Calculated properties

PBEsol gives V3Se4 (No. 12) (remark: not the ground state) a density of states within about 0.2 eV of the Fermi level of 0.536 states/eV per atom, a spin polarisation near the Fermi level of 9.54 % and a largest spin moment on one atom of 1.615 μB. HSE03+SOC predicts that the WRuO5(110) surface (No. 51) (4.0 Å thick film) has a density of states within about 0.2 eV of the Fermi level of 0.190 states/eV per atom. v2-sregTM predicts that the GaZnNb(100) surface (No. 129) (9.2 Å thick film) has a density of states within about 0.2 eV of the Fermi level of 0.582 states/eV per atom. PBEsol predicts that CrAg2O2 (No. 164) has a density of states within about 0.2 eV of the Fermi level of 0.508 states/eV per atom, a spin polarisation near the Fermi level of 87.94 % and a largest spin moment on one atom of 2.303 μB. r²SCAN predicts that Y4Mg5Ca (No. 123) has a density of states within about 0.2 eV of the Fermi level of 0.981 states/eV per atom. PBEsol predicts that SnInCu (No. 129) has a density of states within about 0.2 eV of the Fermi level of 0.392 states/eV per atom. r²SCAN+SOC gives the Al4CuMo(101) surface (No. 123) (13.5 Å thick film) (remark: doubtful: the cells may differ in a second way, such as a distortion that only some of them made, so their differences needn't come from the stated change) a density of states within about 0.2 eV of the Fermi level of 0.505 states/eV per atom. HISS predicts that the In4AuPd(101) surface (No. 123) (11.1 Å thick film) has a density of states within about 0.2 eV of the Fermi level of 0.399 states/eV per atom. r²SCAN predicts that the Fe2WV(110) surface (No. 123) (7.8 Å thick film) has a density of states within about 0.2 eV of the Fermi level of 0.917 states/eV per atom. LDA gives the PtRhGe2(010) surface (No. 31) (5.5 Å thick film) a density of states within about 0.2 eV of the Fermi level of 0.657 states/eV per atom. r²SCAN predicts that the CoCr2(001) surface (No. 139) (11.1 Å thick film) has a density of states within about 0.2 eV of the Fermi level of 0.960 states/eV per atom. r²SCAN gives V3B2 (No. 127) a density of states within about 0.2 eV of the Fermi level of 0.330 states/eV per atom. PBEsol predicts that the Ga3ZnCa(100) surface (No. 107) (4.1 Å thick film) has a density of states within about 0.2 eV of the Fermi level of 0.507 states/eV per atom. AM05 predicts that the Ta2Zr3C5(100) surface (No. 12) (9.3 Å thick film) has a density of states within about 0.2 eV of the Fermi level of 0.555 states/eV per atom. WC predicts that the Zn4Cu2Y3(001) surface (No. 12) (7.6 Å thick film) has a density of states within about 0.2 eV of the Fermi level of 1.006 states/eV per atom. GAM gives the Cu2BaSi(100) surface (No. 59) (6.2 Å thick film) a density of states within about 0.2 eV of the Fermi level of 0.530 states/eV per atom. r²SCAN+rVV10 gives a sheet of SnGaTe (No. 166) (2-layer stack) a density of states within about 0.2 eV of the Fermi level of 0.058 states/eV per atom. HSE06 gives the (10-10) surface of Sc3MnAl3Si2 (P-62m) (5.7 Å film) (remark: not the ground state) a density of states within about 0.2 eV of the Fermi level of 0.344 states/eV per atom, a spin polarisation near the Fermi level of -39.12 % and a largest spin moment on one atom of 3.714 μB. PBEsol predicts that the In4AgZr5(101) surface (No. 123) (9.2 Å thick film) has a density of states within about 0.2 eV of the Fermi level of 0.928 states/eV per atom. vdW-DF2 gives the (10-10) surface of ZrRhGa (P-62m) (18.7 Å film) a density of states within about 0.2 eV of the Fermi level of 0.657 states/eV per atom. PBEsol+SOC predicts that the Pd4Mn(001) surface (No. 87) (5.9 Å thick film) (remark: not the ground state) has a density of states within about 0.2 eV of the Fermi level of 1.054 states/eV per atom, a largest spin moment on one atom of 4.016 μB and a largest orbital moment on one atom, in size of 0.028 μB. HSE06 gives the (100) surface of YGeS (P4/nmm) (11.2 Å film) a density of states within about 0.2 eV of the Fermi level of 0.248 states/eV per atom. PBEsol predicts that a (110) film of ZnCoFe (≈10-Å-thick layer) has a density of states within about 0.2 eV of the Fermi level of 0.732 states/eV per atom, a spin polarisation near the Fermi level of -36.99 % and a largest spin moment on one atom of 2.611 μB. HSE06 gives the (010) surface of W2Si (Fddd) (6.3 Å film) a density of states within about 0.2 eV of the Fermi level of 0.543 states/eV per atom.